Formula, Symmetry, Functional, Remark, Fermi surface area summed over both spins [Å⁻²], Mean Fermi velocity [×10⁵ m/s], Density of states at the Fermi level [states/(eV atom)]
ThCr2Si2-type YIr2Si2, -, r²SCAN, not checked against measurements, 18.1, 6.89, 0.380
Ca, Im-3m, r²SCAN, not checked against measurements; the lattice has imaginary phonons at 295 K in one or more functionals, 27.9, 5.27, 1.54
Li2AgAl, F-43m, r2SCAN+SOC, not checked against measurements, 34.3, 11.0, 0.307
AuCd-type MoPt, -, RPBE, not checked against measurements, 32.1, 4.72, 0.881
Cu3Au-type ScIr3, -, TASK, not checked against measurements, 47.6, 5.61, 1.08
ZrSi2-type LuGe2, -, LAK, not checked against measurements, 23.5, 9.02, 0.366
CsCl-type ScAl, -, TASK, not checked against measurements, 14.4, 5.79, 0.304
LuRu3B2, P6/mmm, LAK, not checked against measurements; the lattice has imaginary phonons at 295 K in one or more functionals, 27.3, 4.54, 0.597
Rh, Fm-3m, GGA-PBEsol, not checked against measurements, 95.1, 6.88, 1.24
Li2IrIn, F-43m, LAK, not checked against measurements, 26.5, 9.11, 0.285
B2 MgAu, Pm-3m, r²SCAN, not checked against measurements, 34.8, 14.6, 0.265
Heusler LuCu2In, Fm-3m, TASK, not checked against measurements, 22.0, 8.57, 0.309
CaNi2Si, P63/mmc, LAK, not checked against measurements, 29.9, 6.19, 0.543
Y2Rh3Ge, R-3m, r²SCAN, not checked against measurements, 22.6, 5.25, 0.526
LuOs2Si2, I4/mmm, LAK, not checked against measurements, 25.9, 5.33, 0.534
Ta, Im-3m, r2SCAN+SOC, not checked against measurements, 70.1, 6.73, 1.25
Ni3Sn, P63/mmc, r2SCAN+SOC, not checked against measurements, 23.6, 4.18, 0.526
Li2AuIn, F-43m, HSE, not checked against measurements, 31.3, 12.7, 0.269
Ti2AlN, P63/mmc, TASK, not checked against measurements, 22.5, 4.66, 0.427
CsCl-type PdCu, -, LAK, not checked against measurements, 27.8, 8.19, 0.412
ZrNiGa, P-62m, LAK, not checked against measurements; the lattice has imaginary phonons at 295 K in one or more functionals, 12.0, 4.51, 0.263
cuprostibite (Cu2Sb), -, r²SCAN, not checked against measurements, 26.2, 10.2, 0.270
tetragonal WSi2, I4/mmm, r2SCAN+SOC, not checked against measurements, 5.77, 7.62, 0.0638
C15 Al2Y, -, r²SCAN, not checked against measurements, 17.5, 4.96, 0.579
AgCd, Pm-3m, r2SCAN (VASP), not checked against measurements; the lattice has imaginary phonons at 295 K in one or more functionals, 33.7, 16.0, 0.248
hexagonal WC, P-6m2, GGA-PBEsol, not checked against measurements, 12.4, 5.58, 0.150
L10 NbIr, -, r²SCAN, not checked against measurements; the lattice has imaginary phonons at 295 K in one or more functionals, 51.9, 7.51, 0.751
hcp Mg, P63/mmc, r²SCAN, not checked against measurements, 29.2, 11.7, 0.377
Ta2Be, I4/mcm, r2SCAN+SOC, not checked against measurements, 25.0, 4.21, 0.590
L12 ZrIr3, Pm-3m, r²SCAN, not checked against measurements, 36.4, 6.71, 0.605
C49-TiSi2, -, HSE, not checked against measurements, 13.1, 5.96, 0.208
L12 ScRh3, -, GGA-PBEsol, not checked against measurements, 43.1, 5.15, 0.952